Computed values

Cl at the Σ9 (114)[1-10] symmetric tilt grain boundary in bcc W, interstitial, 4.69 solute atoms per nm² / DFT (r2SCAN) (remark: the solute changed the boundary's structure) / d_min(Cl-W): 2.31 angstrom / Bader charge on the chlorine solute: -0.94 e / solute-induced expansion normal to the boundary (relative to the clean boundary): 0.53 angstrom